Computed values

[PBEsol] ZrTiGe₂ (space group Pmmn): volume per atom = 17.2 Å³ per atom